amorphous HfO₂ surface with an OH density of 6.7 nm⁻², tetrakis(ethylmethylamido)hafnium adsorbed on a full inhibitor layer of acetic acid (bound by AcOH + OH* → C2H3O2* + H2O; 6.7 per nm²), less one molecule per cell,, lateral cell area 1.19 nm², under 10 Pa of gas by transition-state theory on rev-vdW-DF2//r²SCAN+rVV10 (remark: not checked against measurements; crowded by its periodic images; one patch of a glass that a learned potential made; with estimated vibrations) → log10 of the equilibrium fractional coverage by the intact molecule, ignoring reactions (250 °C) -13.8
AlHI adsorbate on γ-phase TiAl(110) with Al termination by RPBE//rev-vdW-DF2 (remark: the same calculation in rev-vdW-DF2 missed its lab check; some starts fell apart, so it may be short-lived) → formation energy (against Al(s) and HI(g)) -1.67 eV
isolated neutral Al–Pt atom pair, lowest-energy state found, classical scattering from the repulsive branch, as a function of c.m. collision energy by scalar-relativistic ωB97M-V (remark: not checked against measurements) → momentum-transfer cross section (at 100 eV) 3.88 Å², momentum-transfer cross section (at 300 eV) 2.42 Å², momentum-transfer cross section (at 1000 eV) 1.26 Å², momentum-transfer cross section (at 3000 eV) 0.637 Å²
isolated Ni adatom on an unsupported GaS monolayer by HSE06 (remark: the same atoms are lower as another defect; such values missed their lab check) → transition level above valence band (0/-1) 3.12 eV, transition level below conduction band (0/-1) 0.11 eV, transition level relative to the vacuum level (0/-1) -3.65 eV
self-trapped holes (a peroxide at charge +2) in amorphous Ga-Zn oxide (Ga:Zn = 2:1), on atoms within a few Å of an O site at the top of the valence band, originally bonded to Ga at 1.86 Å, Zn at 1.88 Å, Zn at 2.00 Å, Fermi level at the conduction band minimum, against the perfect film by DD-PBE0 (remark: a learned potential made the glass; not checked against measurements, and a related check on crystals missed; a single hole may be bound too weakly; one site in one model; includes a lasting rearrangement of the glass; a lower form of another sort isn't counted) → formation energy (charge +1) 3.05 eV
alpha-cristobalite SiO₂ (101) surface carrying 4.9 × 10¹⁴ single silanols/cm², band of the twist of CH2 bonded to C and N (mixed with the wag of CH2 bonded to C and N; the higher in wavenumber of 2 such; 2 modes per cell) at the reacting site after the step O-H* + Hf(NEtMe)4 → O-Hf(NEtMe)3* + HNEtMe, lateral cell size 1.6 nm² by r²SCAN+rVV10 (remark: such values missed their lab check in r2SCAN+rVV10; the product may have lower forms) → harmonic wavenumber (intensity-weighted mean) 1331 cm-1
a-InGaZnO₄ (cooling rate 3 K/ps), Zn atom (bonded to 4 O at 1.92 to 2.39 Å), sample 1, generated by quenching, no defect introduced by HSE06 on r²SCAN geometries (remark: such values missed their lab check; a learned potential made the glass) → quadrupole coupling C_Q of ⁶⁷Zn 37.3 MHz
gaseous Sn(tBu)(NMe2), name: (tert-butyl)(dimethylamido)tin by r²SCAN-D4//ωB97X-D3(BJ) (remark: not checked against measurements) → vertical ionization energy 7.18 eV, adiabatic ionization energy 6.74 eV, vertical electron affinity 0.46 eV, adiabatic electron affinity 0.76 eV, anion vertical detachment energy 1.28 eV
the reaction SiN* → N* + Si* on Si-terminated C54-TiSi2(111) by optB88-vdW//rev-vdW-DF2 (remark: not checked against measurements; the surface itself rearranges) → reaction energy (each species adsorbed separately) 0.00 eV
Al(N(CH3)2)F2 adsorbed on Al/Ir-terminated IrAl(110) by rev-vdW-DF2 → longest Al-F bond length within the adsorbate 1.82 Å
AlN(0001) slab with a mixed top termination of 75% Al–NH₂ and 25% Al–NH₃, C atom (in CHO2, which has no bond to the surface; bonded to H and 2 O) of reacted HCOOH (split into CHO2 (with no bond to the surface) and H (on N)), adsorbate coverage of 1.00 per nm² by PBEsol ΔSCF on r²SCAN+rVV10 geometries (remark: not checked against measurements; the slab has an unscreened polarization field; other products may be lower) → core-level C 1s binding-energy shift (relative to C bonded to H and 2 O in gaseous HCOOH) -4.04 eV
Re(0001) with 1.0×10¹⁴ cm⁻² Br adsorbed on the terrace, etch step *ReBr + *Br → ReBr2(g) (the Re is an adatom, and takes Br from the terrace), lateral cell area of 1.05 nm² by r²SCAN+rVV10 (remark: not checked against measurements) → reaction energy (to the adsorbed products, before desorption) 0.26 eV
Si(100)-(2×1):Cl with one Cl per dimer atom, etch step Cl2(g) → Cl (on the site's neighbour Si) + Cl (on the site's own Si), with the surface's Si-Si (the named bond) parted (the first reaction of Cl2 near the Si-Si dimer bond of (*O)(*Si)(*SiCl)SiCl; O inserted in one of its back bonds), periodic slab with a lateral area of 1.18 nm² by r²SCAN+rVV10 → change in the cell's outward dipole (at the transition state, from the surface before the step) -0.11 e Å, Hirshfeld charge of the reacting Si atom (at the transition state) 0.26 e, change in the cell's outward dipole (with the products adsorbed, from the surface before the step) 0.03 e Å
In₂O₃ with an amorphous structure, O atom (neighbours In at 2.05 Å (which has 4 O), In at 2.12 Å (6 O), In at 2.20 Å (5 O); 2.12 Å from the defect) at an O vacancy (charge +2; the missing O was bonded to 4 In; nearest metals In at 2.2 Å, In at 2.5 Å, In at 2.9 Å, In at 3.0 Å and In at 3.6 Å) by HSE06 on r²SCAN geometries (remark: such values missed their lab check; a learned potential made the glass) → quadrupole coupling C_Q of ¹⁷O -2.54 MHz, field-gradient asymmetry η 0.55
O₂Si-back-bonded Si dangling bond near the SiO₂/Si(110) interface, 1.4 Å into the amorphous SiO2 from interface 1, total charge 0, reaction: Si-H + H2O → Si-OH + H2 by r2SCAN (remark: one path at one site in one model; not checked against measurements) → energy of the initial state relative to the neutral passivated site alone and H2O in the gas -0.42 eV, energy of the transition state relative to the neutral passivated site alone and H2O in the gas 1.23 eV
bare Mo(110), reaction Mo(PhEt)2 → C16H19Mo* + H* (by C-H scission; Mo(PhEt)2 = bis(ethylbenzene)molybdenum) at a full inhibitor layer of ethanol (bound by EtOH → C2H5O* + ½ H2; 5.9 per nm²), 1.54 nm² cell by rev-vdW-DF2//r²SCAN+rVV10 (remark: not checked against measurements; an unconfirmed saddle) → transition-state energy (relative to the separated reactants) 0.92 eV, activation barrier (from the adsorbed state) 1.35 eV, shift of the transition-state energy by the inhibitor (inhibited less uninhibited surface, each at its best site) 4.01 eV
gas-phase reaction LaI2 → LaI + I by ωB97M-V//PBE0-D3(BJ) (remark: not checked against measurements; spin-contaminated; a ground state's spin is unsure) → bond dissociation enthalpy at 298 K 357.2 kJ/mol, Gibbs energy of reaction at 298 K and 1 bar 326 kJ/mol, Gibbs energy of reaction at 500 K and 1 bar 304 kJ/mol, Gibbs energy of reaction at 700 K and 1 bar 282 kJ/mol
gas-phase dissociative ionization e⁻ + Rh(NMe2)2 → Rh(NMe2)⁺ + NMe2 + 2 e⁻ by B2GP-PLYP-D3(BJ)//ωB97X-D3(BJ) (remark: not checked against measurements; a ground state's spin is unsure) → thermochemical threshold energy at 0 K 9.66 eV
H-terminated 4H-SiC(000-1) (except at the reaction site), reaction H(g) + F* → HF(g) (abstraction by a radical) at a surface C atom, next to one H-capped C atom, supercell area 0.98 nm² by HSE06-D3(BJ)//r²SCAN+rVV10 (remark: its k-points omit Γ, so the gap may be too wide) → lowest unoccupied level of the slab (after the step, with any gaseous product gone, relative to vacuum) -2.69 eV
cyclo[C(CH₂CH₃)CH₂CH₂CH₂CH]* on Rh(211) by optB88-vdW//rev-vdW-DF2 (remark: the same calculation in rev-vdW-DF2 missed its lab check) → adsorption energy (negative if bound) -2.05 eV, formation energy (against CH4(g) and H2(g)) 3.83 eV
removal of one chlorine atom from an isolated ZrCl(OH)₂ molecule to leave Zr(OH)₂ by ωB97M-V//ωB97X-D3(BJ) (remark: not checked against measurements; a ground state's spin is unsure) → bond dissociation energy at 0 K 5.52 eV
Fe2P-type Pt₂Ge, after r2SCAN structural relaxation by LAK + Boltzmann transport with a constant mean free path (remark: the same calculation in r2SCAN missed its lab check; the mean Hall coefficient's sign depends on the scattering that is assumed) → ordinary weak-field Hall coefficient at 295 K (negative if electron-like) (field along a) 5.97 ×10⁻¹⁰ m³/C, ordinary weak-field Hall coefficient at 295 K (negative if electron-like) (field along c) -2.78 ×10⁻¹⁰ m³/C, ordinary weak-field Hall coefficient at 295 K (negative if electron-like) (averaged over directions) 3.05 ×10⁻¹⁰ m³/C
amorphous Si3N4 with 4.3 NH2 and 4.3 NH per nm², carrying the product of Ru(chd)(CO)3 → Ru(chd)(CO)2* + CO, reaction Ru(chd)(CO)2* + H2 → RuH(CO)2(chd·H)* (and then RuC8H10O2 leaves to the gas), lateral cell area: 1.16 nm² by r²SCAN+rVV10 (remark: not checked against measurements; its edge-sharing tetrahedra may be unusually reactive; one patch of a glass that a learned potential made; the slab has a lower form) → activation barrier (from the adsorbed state) 0.85 eV, transition-state energy (relative to the separated reactants) 0.66 eV, reaction energy (from the separated reactants to the adsorbed products) -0.08 eV, reaction energy (from the separated reactants to the separated products) 0.65 eV, desorption energy of the gaseous product 0.73 eV
hydroxylated MgO(111), with 13.1 bridging OH per nm², band of the antisymmetric C-H stretch of CH3 bonded to Si (6 modes per cell) at the reacting site after the step O-H* + SiMe3(NMe2) → O-SiMe3* + HNMe2, 0.9 nm² cell by rev-vdW-DF2 (remark: not checked against measurements; the product may have lower forms) → infrared intensity (per cell, field normal to the surface) 38 km/mol